Simulation summary

When β-sodium azide is calculated with LDA, the volume is 13.3 Å³/atom.
When Ta2CrCo (Fm-3m, no. 225) is calculated with GAM, the elastic Debye temperature is 382.8 K.
We ran GW (G0W0@PBEsol) on Sr4HfPbO8 (P2/m, no. 10) (under +6.75% shear between [001] and [010]) and found that its computed band gap is 3.02 eV.
We ran HSE on PbSi4C4Sn (P3m1) and found that its computed band gap is 0.00 eV.
We ran GGA-PBEsol on Ga4AlN4As (Imm2, no. 44) and found that its density of states within about 0.2 eV of the Fermi level is 0.101 states/eV per atom.
We ran r2SCAN+D3(BJ) on Ti3Se5Te (P3m1, no. 156) (remark: without LO-TO splitting) and found that its highest zone-center phonon frequency is 322 cm-1.
We ran PET-OMat-S (machine-learned potential) on CsGaSbH (P3m1, no. 156) and found that its volume is 29.7 Å³/atom.
We ran GGA-PBEsol on Ti2CoPtNi2Zn2 (C222, no. 21) and found that its longitudinal speed of sound in a polycrystal is 5.492 km/s, its transverse speed of sound in a polycrystal is 2.787 km/s and its elastic Debye temperature is 399.2 K.
We ran PBEsol on HSE06 bands with spin–orbit coupling on Sc3AlN4 (Pm-3m) (at 10 GPa) and found that its electron mobility at 300 K (mean over directions) is 241.9 cm²/(V s) and its hole mobility at 300 K (mean over directions) is 163.3 cm²/(V s).
When Sr2SbBr (P4/mmm, no. 123) is calculated with SOGGA, the volume is 34.2 Å³/atom.
When Zr2Rh6B (Fm-3m, no. 225) is calculated with PET-MAD-S 1.6 (machine-learned potential), the volume is 14.3 Å³/atom.
We ran LDA on Sr2IrPtIn4 (Amm2) (remark: doubtful: it includes the strain energy of another functional's geometry) and found that its formation energy is -0.59 eV/atom.
We ran TPSS on BaCaNiSbO6 (F-43m, no. 216) and found that its density of states within about 0.4 eV of the Fermi level is 0.183 states/eV per atom.
When Au4Si (I-42m, no. 121) (-4.5% [110] uniaxial strain, lateral dimensions fixed) is calculated with PET-OMat-S (machine-learned potential), the lowest optical phonon at the zone centre (negative if imaginary) is 26.45 cm⁻¹.
When Zn2Cu3Ge (R-3m, no. 166) is calculated with r²SCAN, the volume is 13.4 Å³/atom.
We ran MN15-L on HgSiAsH (P3m1, no. 156) and found that its hole mass (harmonic mean over directions) is 0.554 m_e.